DFT results

PBE+D3 run on Si2CO6 (C2, #5) finished: mean electron mass = 0.53 electron masses
PBEsol run on LaBiAl2O6 (P42/mcm), -2% biaxial strain in the (001) plane finished: mean electron mass = 0.41 electron masses
PBE run on MgF2 (Pbcn, #60) finished: mean electron mass = 0.52 electron masses
PBE+D3(BJ) run on beta-Si3N4 (P63/m), +2% biaxial strain in the (0001) plane finished: mean electron mass = 0.69 electron masses [experimental value: Si3N4 (amorphous): electron mass 0.5 m_e (film, approximate value)]
GFN1-xTB (tight binding) run on 3R-MoSSe (R3m, #160) (remark: doubtful: it relaxed to a cell whose proportions differ from the given one's by over 8%) finished: mean electron mass = 0.89 electron masses
BLYP+D3(BJ)-ATM run on La3YO6 (Cm) (remark: doubtful) finished: mean electron mass = 1.63 electron masses
PBE run on SnGeSiS6 (Cc) finished: mean electron mass = 0.57 electron masses
r²SCAN run on Ta2O5 (Pmm2, #25), -2% (001) biaxial strain finished: mean electron mass = 0.60 electron masses
PBE run on SiO2 (C2, #5), -0.75% (001) biaxial strain finished: mean electron mass = 0.58 electron masses [experimental value: SiO2 (amorphous): electron mass 0.5 m_e (film, tunnelling effective mass, thermally grown thin oxide, Fowler-Nordheim tunnelling)]
PBEsol run on LaYAl2O6 (I-42m, #121) finished: mean electron mass = 0.64 electron masses
PBEsol run on LaYLu2O6 (Pm) finished: mean electron mass = 0.59 electron masses
rev-vdW-DF2 run on Pb3ZrHf2O9 (P4mm, #99) finished: mean electron mass = 0.32 electron masses
PBEsol run on CaPbHf2O6 (Pmm2, #25) (remark: doubtful) finished: mean electron mass = 0.88 electron masses
PBEsol run on Sc3AlO6 (Cm, #8) finished: mean electron mass = 1.53 electron masses
PBEsol run on SnSi3O8 (Cmmm, #65), lattice fixed to that of GeSi3O8 finished: mean electron mass = 0.43 electron masses
GFN1-xTB (tight binding) run on SiC (P-6m2, #187), -1% uniaxial deformation along [1-100] finished: mean electron mass = 0.86 electron masses [experimental value: unstrained SiC (phase not stated): electron mass 0.6 m_e (mean value)]
PBEsol run on MgCd2Se2Te (P3m1) finished: mean electron mass = 0.08 electron masses
RPBE+D3 run on KSrCl3 (P4/mbm) finished: mean electron mass = 0.48 electron masses
GLLB-SC run on 8H-ZnS, biaxially strained by +2% in the (0001) plane, cell otherwise fixed finished: mean electron mass = 0.20 electron masses [experimental value: unstrained ZnS (phase not stated): electron mass 0.27 m_e]
r²SCAN run on HfSnSi2O8 (P2), -1% biaxial strain in the (010) plane finished: mean electron mass = 0.50 electron masses
PBE+D3(BJ) run on Zn3SeTe2 (P3m1, #156) finished: mean electron mass = 0.09 electron masses
PBEsol run on BaAl2ZrO6 (I-42m, #121) finished: mean electron mass = 2.02 electron masses
PBEsol run on rhombohedral YOF (R-3m), +2.4% biaxial strain in the (0001) plane, other dimensions held finished: mean electron mass = 1.34 electron masses
r2SCAN+D3(BJ) run on In3GaSe2S2 (P3m1, #156), +3% (0001) biaxial strain finished: mean electron mass = 0.16 electron masses